First-principles data

PBEsol gives diffusion of the Ni self-interstitial along the Σ5 (210)[001] symmetric tilt grain boundary in CsCl-type NiAl (remark: not checked against measurements) a segregation energy from the same defect in bulk NiAl (negative if bound) of -2.90 eV. PBEsol predicts that diffusion of the Al self-interstitial along the metastable form of the coincidence interface of NiAl(110) with N-terminated wurtzite AlN(000-1) (near-coincidence 8:11 cell, rotated through 12.4°, AlN layer under 3.7% and -2.7% in-plane strain) (remark: the same calculation in r2SCAN missed its lab check; an idealized interface; the defect's lowest form includes an antisite, and might come apart; the clean interface may be only metastable) has a segregation energy from the same defect in bulk NiAl (negative if bound) of -5.61 eV.